Calculated properties

| Crystal | Symmetry | Functional | Result |
|---|---|---|---|
| PdGa2Sn | P21/m | r2SCAN meta-GGA | ω<sub>p</sub> 6.59 eV; root-mean-square Fermi velocity 9.44 ×10⁵ m/s; ρ·λ 11.2 ×10⁻¹⁶ Ω m²; plasma frequency along the direction where it is lowest 5.89 eV; largest principal value of ω<sub>p</sub> 7.62 eV; ρ × λ (best axis) 8.82 ×10⁻¹⁶ Ω m² |
| V<sub>9</sub>GaGeSi | Pmm2, no. 25 | r2SCAN meta-GGA | ω<sub>p</sub> 2.54 eV; root-mean-square Fermi velocity 1.73 ×10⁵ m/s; ρ·λ 14.6 ×10⁻¹⁶ Ω m²; plasma frequency along the direction where it is lowest 2.34 eV; largest principal value of ω<sub>p</sub> 2.67 eV; ρ × λ (best axis) 13.1 ×10⁻¹⁶ Ω m² |
| Sr<sub>2</sub>RhAuAl<sub>4</sub> | Amm2, no. 38 | r2SCAN meta-GGA | ω<sub>p</sub> 3.79 eV; root-mean-square Fermi velocity 5.43 ×10⁵ m/s; ρ·λ 19.9 ×10⁻¹⁶ Ω m²; plasma frequency along the direction where it is lowest 3.17 eV; largest principal value of ω<sub>p</sub> 4.44 eV; ρ × λ (best axis) 15.4 ×10⁻¹⁶ Ω m² |
| La<sub>8</sub>CoRh<sub>5</sub> | I-4, no. 82 | r2SCAN meta-GGA | ω<sub>p</sub> 1.97 eV; root-mean-square Fermi velocity 2.16 ×10⁵ m/s; ρ·λ 30.8 ×10⁻¹⁶ Ω m²; plasma frequency along the direction where it is lowest 1.95 eV; largest principal value of ω<sub>p</sub> 1.98 eV; ρ × λ (best axis) 30.0 ×10⁻¹⁶ Ω m² |
| Ca<sub>2</sub>Pd<sub>2</sub>Sn | Immm, no. 71 | r2SCAN meta-GGA | ω<sub>p</sub> 4.57 eV; root-mean-square Fermi velocity 6.36 ×10⁵ m/s; ρ·λ 16.7 ×10⁻¹⁶ Ω m²; plasma frequency along the direction where it is lowest 2.23 eV; largest principal value of ω<sub>p</sub> 6.79 eV; ρ × λ (best axis) 8.67 ×10⁻¹⁶ Ω m² |
| Mn4CoIrSi2 | P-4m2 | r2SCAN meta-GGA | ω<sub>p</sub> 2.74 eV; root-mean-square Fermi velocity 2.43 ×10⁵ m/s; ρ·λ 18.6 ×10⁻¹⁶ Ω m²; plasma frequency along the direction where it is lowest 1.46 eV; largest principal value of ω<sub>p</sub> 3.20 eV; ρ × λ (best axis) 14.3 ×10⁻¹⁶ Ω m² |
| NiIr<sub>2</sub>Se<sub>4</sub> | Fd-3m, no. 227 | r2SCAN meta-GGA | ω<sub>p</sub> 2.37 eV; root-mean-square Fermi velocity 2.73 ×10⁵ m/s; ρ·λ 26.3 ×10⁻¹⁶ Ω m² |
| Ta4ZnC3 | P63/mmc | r2SCAN meta-GGA | ω<sub>p</sub> 1.39 eV; root-mean-square Fermi velocity 4.01 ×10⁵ m/s; ρ·λ 111 ×10⁻¹⁶ Ω m²; plasma frequency along the direction where it is lowest 1.10 eV; largest principal value of ω<sub>p</sub> 1.51 eV; ρ × λ (best axis) 95.4 ×10⁻¹⁶ Ω m² |